Simulation summary

formula & space group & case & method & remark & change in rigid work of separation per Ti atom relative to the pure crystal [eV] & peak cohesive stress in unrelaxed cleavage, approximated by the stress at r2SCAN's peak-stress opening [GPa] & relative change in peak traction compared with the pure crystal, estimated at the r2SCAN peak opening [%] \\
\hline
molybdenum disilicide (MoSi2) & I4/mmm, tetragonal & cleavage along a (001) plane doped with Ti at Mo sites, C11b-type structure, Ti coverage 2.44 nm⁻² (1 per 4 in-plane primitive cells), neutral supercell, cut across a 1.33 Å interplanar gap, both faces Si-terminated & r²SCAN+rVV10 on r²SCAN geometries & not checked against measurements & -0.52 & 34.7 & -4.4 \\